SrAgZn3 [Cmcm] | r2SCAN | V/N: 21 A^3/atom